Within PBEsol, K2NaH2F (space group Cm) (+2.4% biaxial strain in the (001) plane, other dimensions held) is found to have a lowest optical phonon at the zone centre (negative if imaginary) of -124.8 cm⁻¹, a mean electronic relative permittivity of 2.617 and a long-wavelength refractive index (mean over directions) of 1.618.

Br4Cs4FrH (space group I4/m) was studied in AM05 (remark: doubtful: it includes the strain energy of another functional's geometry), where its energy of formation equals -1.45 eV/atom.

Within WC, CaGe2Sc (space group Amm2) (cell parameters taken from YScGe2) is found to have a calculated band gap of 0.00 eV.

TiAgAl6 (space group P4/mmm) was studied in EAM (force field) (remark: without LO-TO splitting), where its top optical phonon equals 282 cm-1.

O6PbSnSr2 (space group P2_1/c) was studied in PBEsol, where its energy of formation equals -2.06 eV/atom.

AsNb (space group I4_1md) ((110)-plane biaxial strain: +2%, cell clamped out of plane) was studied in CHGNet 0.3.0 (machine-learned potential), where its lowest optical phonon at the zone centre (negative if imaginary) equals 60.48 cm⁻¹.

InRh2Y2 (space group Immm) was studied in PBEsol (remark: without LO-TO splitting), where its top optical phonon equals 200 cm-1.

Within PET-OMat-S (machine-learned potential), GaO4Ta (space group Cmmm) is found to have a volume of 11.3 Å³/atom.

Te4TiZr (space group C2/m) (uniaxial strain ε = +1.2% along [100]) was studied in r2SCAN+D3(BJ) (remark: without LO-TO splitting), where its top optical phonon equals 245 cm-1.

Ac2AlInTe4 (space group Pm) was studied in r2SCAN, where its hole mass (harmonic mean over directions) equals 0.320 m_e, its highest zone-centre vibration of the computed cell equals 275.9 cm⁻¹ and its energy of mixing from AcAlTe2 and AcInTe2 in the P21/m structure equals 7.797 meV/atom.

Within r2SCAN, AuTa4 (space group I4/m) is found to have a lattice constant a of 7.151 Å, a lattice constant c of 3.491 Å, a density of 17.13 g/cm³ and a mean distance to the nearest neighbour of 2.834 Å.

As2Ga4NP (space group P-42m) was studied in HSE06 (remark: doubtful), where its calculated smallest direct gap equals 0.406 eV.